Al2Ir3Li2Ru3Sn3Ta5 (C2), (101) surface plane / DFT (r2SCAN) / surface energy: 2.22 J/m²
Zn3AsTe2 (Cmc21), (100) surface / DFT (r2SCAN) / surface energy: 0.33 J/m²
C4Ge4Nb2Ta5 (P2/m) / DFT (r2SCAN) / volume: 14.2 Å³ per atom
SbSe3Ta5 (Cm) / hybrid DFT (HSE06) / theoretical band gap: 0.00 eV
Sn2O3 (R-3), (0001) surface / r²SCAN+rVV10 / surface energy: 0.13 J/m²
Zr6CuAu2 (I4/mmm), (107) surface / DFT (r2SCAN) / surface energy: 1.73 J/m²
Mg2RuTa (P4/nmm) / DFT (r2SCAN) / bulk modulus: 86 GPa
Ta36InSi17C18 (Cm) / DFT (r2SCAN) / volume: 13.9 Å³ per atom
CsN12O6Ti15 (P-31m), face: (2 -1 4) / DFT (r2SCAN) / share of the equilibrium shape on {2−14}: 30 %
BiCCaFO4 (Pca2_1) / hybrid DFT (HSE06) / theoretical band gap: 4.16 eV
Cu2ZnSnSeS3 (P1) / DFT (r2SCAN) / net moment: 0.00 μB per atom
vanadyl arsenate (P2_1/c) / r²SCAN+rVV10 / hole self-trapping energy: 0.81 eV / depth of the self-trapped hole's level: 2.10 eV
Al12Ba8CaGeO24 (Pm-3m) / DFT (r2SCAN) / energy of formation: -3.05 eV per atom
ZnNb4S8 (P63mc) / DFT (r2SCAN) / net moment: 0.00 μB per atom
aluminum monobromide (F-43m) / G0W0 from r²SCAN (with r²SCAN's spin-orbit coupling added) / theoretical least direct gap by G0W0 with spin-orbit coupling: 3.18 eV / theoretical excess of the least direct gap over the band gap by G0W0 with spin-orbit coupling: 0.32 eV
magnesium orthogermanate (Fd-3m) / PET-MAD corrected by r²SCAN, by classical dynamics (remark: an upper limit) / log10 of O's tracer diffusion coefficient (or its upper limit) at 1200 K with 2% of its sites empty, in dynamics under a potential corrected by DFT: -8.39 cm²/s / log ionic conductivity of O (or its upper limit) at 1200 K with 2% of its sites empty: -2.87 log₁₀ of S/cm
Ca6O26P6Sr4 (P-3) / DFT (r2SCAN) / volume: 13.0 Å³ per atom
Nb4Sb3Se4S4 (P-1), (001) surface / r²SCAN+rVV10 / work function: 5.94 eV
O47Sb32Sn (P1) / r²SCANh / energy of formation: -1.31 eV per atom
AlHf7Ge15AsO48 (P1), no spin / DFT (r2SCAN) / volume: 13.7 Å³ per atom
GeSi7 (I-42m), start: r²SCAN / GW (G0W0 from r²SCAN) / theoretical band gap: 1.24 eV
V10Si3O16 (R-3m) / DFT (r2SCAN) / volume: 10.0 Å³ per atom
AlNiPd3Si3 (R3) / DFT (r2SCAN) / net moment: 0.00 μB per atom
HgO28Ru8Tl7 (R-3m) / DFT (r2SCAN) / energy of formation: -1.02 eV per atom